{"formula": "Ba₃HfZrO₇", "sg": "Cmcm, no. 63", "xc": "MACE-MPA-0 (machine-learned potential)", "bulk modulus [GPa]": 123}
{"formula": "Rb2PdF3Cl", "sg": "Amm2", "case": "neutral Cl vacancy, 28-atom cell, from the pure elements", "xc": "SevenNet-l3i5 (machine-learned potential)", "E_form [eV]": 1.8}
{"formula": "galena (PbS)", "sg": "Fm-3m", "case": "Ir substituting for Pb, 12.5% Ir", "xc": "HSE06", "computed electronic gap between occupied and empty levels [eV]": 0.000}
{"formula": "HgZnC₄N₄Se₄", "sg": "P1, no. 1", "xc": "DD-r²SCANH", "computed largest spacing between adjacent energy levels near the Fermi level [eV]": 4.822, "computed electronic gap between occupied and empty levels [eV]": 4.822}
{"formula": "Pt₃TeS₄Se", "case": "two-dimensional structure", "xc": "HSE06", "computed largest spacing between adjacent energy levels near the Fermi level [eV]": 2.243, "computed electronic gap between occupied and empty levels [eV]": 2.243}
{"formula": "Mg₃Sc₄Al", "sg": "P4/mmm, no. 123", "case": "(110) face, 9.9 Å thick film", "xc": "r2SCAN", "average nearest-neighbor distance ⟨dNN⟩ [Å]": 3.016, "vertical distance between the film's topmost and bottommost nuclei [Å]": 7.767, "smallest interatomic separation [Å]": 2.912}
{"formula": "MgAs₂", "case": "thin (001)-oriented layer, t ≈ 8 Å, outermost As atoms replaced with P", "xc": "optB88-vdW", "ionization energy [eV]": 4.6}
{"formula": "MgAg₃Ga₃", "case": "thin (10-11)-oriented layer, ~13 Å thick, indexed on the ordered crystal's axes, outermost Ag replaced by Cu", "xc": "PBEsol", "E_vac − EF [eV]": 4.3}